Calculated properties

We ran HSE06 on RbKO$_2$ in C2/c, no. 15 (+1.5% uniaxial strain along [001]) and found that its calculated band gap E$_g$ is 3.66 eV.
We ran r²SCAN on SiCO$_2$Cl in C2/m, no. 12 (remark: doubtful) and found that its effective mass of electrons is 7.57 m_0.
When HfTaZrSi$_6$ in P2, no. 3 is calculated with r²SCAN, the volume is 15.6 Å³ per atom.
We ran rev-vdW-DF2 on Nb$_5$Si in Cmmm, no. 65 and found that its DOS near E$_F$ (about ±0.2 eV) is 0.869 states/eV per atom.
When Ga$_2$TeS in P6$_3$mc, no. 186 is calculated with HSE06+D3, the unit-cell parameter a is 3.844 angstrom, the lattice parameter c is 16.70 angstrom, the density is 4.648 g/cm3, the average distance from each atom to its closest neighbor is 2.470 angstrom, the d$_{min}$(Te–first shell) is 2.601 angstrom and the longest Te bond length in the first coordination shell is 2.601 angstrom.
When Ta$_4$Mo$_3$ in I4/mmm, no. 139 is calculated with MACE-MPA-0 (machine-learned potential), the formation energy from the elements is -0.18 eV/atom.
We ran HSE06 on HgBe$_3$STe$_3$ in Amm2, no. 38 and found that its calculated band gap E$_g$ is 1.60 eV.
We ran LDA on NbCoSi in F$\bar{4}$3m, no. 216 and found that its effective mass of electrons is 0.20 m_0.
We ran HSE06+D3 on S in P3$_2$21, no. 154 (+1.2% shear strain between [1-100] and [11-20]) (remark: without LO-TO splitting) and found that its top zone-centre optical mode is 524 cm^-1. In experiments on unstrained S (orthorhombic (rhombic), Fddd), the highest zone-centre phonon is 473 cm⁻¹ (polycrystal, 300 K, Raman-active Ag internal mode, Raman scattering).
When Mg$_3$ZrRh$_4$ in P4/mmm, no. 123 is calculated with PBEsol, the DOS near E$_F$ (about ±0.2 eV) is 0.374 states/eV per atom, the isotropic shear modulus μ (Hill approximation) is 71.49 GPa, the Hill Young's modulus E$_H$ is 183.9 GPa, the elastic constant C$_{11}$ is 245.4 GPa, the elastic constant C$_{12}$ is 86.45 GPa and the elastic constant C$_{13}$ is 101.8 GPa.
We ran PBEsol on YNiB2 in Amm2 (+2.25% uniaxial strain along [100], other dimensions held) and found that its lowest optical-branch frequency at the BZ center (negative for an imaginary mode) is 140.3 cm^-1.
When SrIrAs in P6$_3$/mmc, no. 194 is calculated with GAM, the volume is 24.2 Å³ per atom.
We ran mBEEF on TiTa$_3$Si$_2$ in Fmm2, no. 42 and found that its calculated band gap E$_g$ is 0.00 eV.
When Sn$_4$TiS$_4$Se$_6$ in P3m1, no. 156 is calculated with PET-OMAD-S+D3(BJ) (machine-learned potential), the B$_0$ is 45 GPa.
We ran HSEsol on diamond (C) (-1.5% biaxial strain in the (110) plane) and found that its calculated band gap E$_g$ is 5.04 eV. Experiment gives unstrained C (diamond, Fd-3m) a band gap of 5.4 eV (300 K).
When SnGe4 in R3m (+1.6% uniaxial strain along [0001], other dimensions held) is calculated with PBEsol, the lowest optical-branch frequency at the BZ center (negative for an imaginary mode) is 36.94 cm^-1.
We ran PBEsol on SrPbSn$_2$O$_6$ in Imm2, no. 44 and found that its formation energy from the elements is -1.93 eV/atom.
We ran BEEF-vdW on HfZr2Pd in P4/mmm and found that its DOS near E$_F$ (about ±0.2 eV) is 0.925 states/eV per atom.
When B4PAsSb2 in Pmm2 is calculated with HSEsol, the calculated minimum direct band gap is 0.898 eV.
We ran LDA+U on AuRhO2 in P63/mmc and found that its effective mass of electrons is 0.53 m_0.
When pyrochlore Lu$_2$Ti$_2$O$_7$ (at 6 GPa) is calculated with PBEsol, the volume is 10.9 Å³ per atom.
We ran PET-OMat-S (machine-learned potential) on LaMoGeN in P4/nmm, no. 129 and found that its formation energy from the elements is -0.70 eV/atom.
When HgZnSeTe in Cc, no. 9 is calculated with PBEsol, the formation energy from the elements is -0.34 eV/atom.
When AgMnInTe$_3$ in P1, no. 1 (-3% biaxial strain in the (100) plane) is calculated with r²SCAN, the volume is 32.3 Å³ per atom.